Calculated properties

Compound & Case & Functional & Volume per atom [Å³/atom] \\
\hline
cubic perovskite potassium tin triiodide & at 1.5 GPa & PET-MAD-S 1.6 (machine-learned potential) & 43.8 \\